When InGaAl2P4 (space group R3m) (-1.5% uniaxial strain along [0001]) is calculated with PET-OMat-S+D3(BJ) (machine-learned potential), the strain energy is 2.221 meV per atom and the uniaxial stress (tension positive) is -2.154 GPa.
When WZ indium phosphide (under uniaxial strain of -1% in the [0001] direction) is calculated with r2SCAN, the min. optical phonon freq. at Γ (imag. as negative) is 52.95 cm^-1.
We ran GLLB-SC on Zn₂SSe (space group P3m1) (-3.6% biaxial strain in (0001), no Poisson relaxation) and found that its computed energy band gap is 2.63 eV.
We ran PET-OMat-S+D3(BJ) (machine-learned potential) on CuAu-ordered Ga₂AsP (remark: without LO-TO splitting) and found that its highest Γ-point phonon frequency is 347 cm^-1.